DFT results

CeP2Rh2 in P4/nmm, (001) slab, terminated by half a plane of P over Rh / r2SCAN / tensile surface stress averaged over directions 2.3 N/m
Ca5In2N4 in Cmce, (001) slab, terminated by In over Ca / r2SCAN / tensile surface stress averaged over directions 1.6 N/m
FeCo3 in Fm-3m, (110) surface, ending in FeCo3 over FeCo3 / r2SCAN / tensile surface stress averaged over directions 2.5 N/m
Al3Si2Tb2 in C2/m, (11-2) slab, terminated by Si over Tb2Al3 / r2SCAN / tensile surface stress averaged over directions 0.7 N/m
TaW in Imma, (101) slab, terminated by W over Ta / r2SCAN / tensile surface stress averaged over directions 3.8 N/m
S4SiSn2 in P21/c, (100) slab, terminated by Sn over S / r2SCAN+rVV10 / tensile surface stress averaged over directions 0.1 N/m
CInRuSc2 in P4/mmm, (110) slab, terminated by half a plane of Sc over RuInC / r2SCAN / tensile surface stress averaged over directions 2.6 N/m
B2Rh5Sc2Ti in P4/mbm, (110) slab, terminated by half a plane of Ti over ScRh2 / r2SCAN / tensile surface stress averaged over directions 2.7 N/m
Al5Mo in R-3c, (01-12) slab, terminated by half a plane of Al over Al and Al / r2SCAN / tensile surface stress averaged over directions 1.1 N/m
C3S6Ta6Y in C2/m, (101) slab, terminated by 3 S over YTa6C3 / r2SCAN / tensile surface stress averaged over directions 2.0 N/m
KMgP in P4/nmm, (001) slab, terminated by K over P / r2SCAN / tensile surface stress averaged over directions 0.5 N/m
CuFePt2 in P4/mmm, (001) slab, terminated by half a plane of FeCu over 2 Pt / r2SCAN / tensile surface stress averaged over directions 1.0 N/m
NiAs-type SeTi, (10-11) slab, terminated by half a plane of Ti over Se / r2SCAN / tensile surface stress averaged over directions 0.6 N/m
AuSnIrS3 in Cmcm, (011) surface, ending in S over S and SnS / r2SCAN / tensile surface stress averaged over directions 0.4 N/m
F6SrV in P-1, (10-1) slab, terminated by F over F and F / r2SCAN+U / tensile surface stress averaged over directions 0.8 N/m
AuEuIn2 in Cmcm, (010) slab, terminated by Eu over 2 In / r2SCAN / tensile surface stress averaged over directions 0.0 N/m